CaCe2PuN4 (space group Imma) was studied in DFT-r2SCAN, where its μ_0M_s equals 0.54 T and its spin polarization at the Fermi level equals 80 %.

Co8Ni3 (space group C2/m) was studied in DFT-r2SCAN, where its μ_0M_s equals 1.66 T and its spin polarization at the Fermi level equals -66 %.

CuPuBr6 (space group C2/m) was studied in r2SCAN+U+rVV10, where its μ_0M_s equals 0.14 T.

monoclinic FePSc (space group No. 11) was studied in DFT-r2SCAN, where its μ_0M_s equals 0.54 T and its spin polarization at the Fermi level equals -62 %.

Within DFT-r2SCAN, hexagonal MgNi2 (space group No. 194) is found to have a μ_0M_s of 0.22 T and a spin polarization at the Fermi level of -57 %.

UB2 (space group P6/mmm) was studied in DFT-r2SCAN, where its μ_0M_s equals 0.42 T and its spin polarization at the Fermi level equals 20 %.

tetragonal FeGaRh4Zn2 (space group No. 123) was studied in DFT-r2SCAN, where its μ_0M_s equals 0.50 T and its spin polarization at the Fermi level equals 14 %.

cubic Fe4InSc (space group No. 216) was studied in DFT-r2SCAN, where its μ_0M_s equals 1.26 T and its spin polarization at the Fermi level equals -34 %.